First-principles data

[PBE] KBiTe2 (space group R-3m): volume = 38.0 Å³ per atom
[r²SCAN] tetragonal Cr2F6Li (space group P4_2/mnm): largest atomic moment = 2.94 μB, magnetisation = 0.80 T, lead of parallel spins over the best other order = 1 meV per magnetic atom
[r2SCAN+U] Li5V3Te7O30 (space group P1): theoretical least direct gap = 1.04 eV
[DD-r2SCANH with spin-orbit coupling] HgAu2S2 (space group C2/m): theoretical band gap = 2.21 eV
[r²SCAN] tetragonal AlAuS2 (space group I-42d): formation energy = -0.71 eV per atom
[r²SCAN] tetragonal Fe2NaP2 (space group I4/mmm): volume = 14.4 Å³ per atom
[HSEsol] cubic Cs2F6Pb (space group Fm-3m): theoretical least direct gap = 6.08 eV, density = 4.97 g/cm³, energy above competing phases = 24 meV/atom
[r2SCAN+U] triclinic AgF6HNi (space group P-1): formation energy = -1.67 eV per atom
[AFQMC on cohesion (with the RPA's size correction)] orthorhombic NNaZn (space group Cmme): cohesive energy by AFQMC = 2.50 eV per atom, share of the cohesive energy that comes from correlation = 67 %
[r²SCAN] monoclinic CuFe3O6 (space group C2): volume = 10.6 Å³ per atom
[r²SCAN] Mn4FeIr (space group P-1) (remark: the magnetic order is undecided): net magnetic moment = 0.00 μB per atom
[r²SCAN] KNaBe2F6 (space group P21): shear modulus = 14 GPa, Young's modulus = 36.2 GPa
[PBE] monoclinic Sc2O3 (scandium sesquioxide) (space group C2/c): density = 3.50 g/cm³, energy above competing phases = 124 meV/atom, cohesive energy = 6.94 eV/atom [lab value: Sc2O3 (Ia-3): cohesive energy 7.07 eV per atom (heats of formation); Sc2O3 (cubic, Ia-3): density 3.864 g/cm³ (298 K)]
[HSE06] orthorhombic CuHg2ITe2 (space group Cmc2_1): theoretical least direct gap = 1.00 eV
[r²SCAN] tetragonal Cu3Mg3Pd4Pt2 (space group P-4m2): shear modulus = 46 GPa, Young's modulus = 124 GPa
[r2SCAN+rVV10] rhombohedral NaLaTi2O6 (sodium lanthanum titanate) (space group R32): density = 5.14 g/cm³, energy above competing phases = -5 meV/atom, cohesive energy = 6.60 eV/atom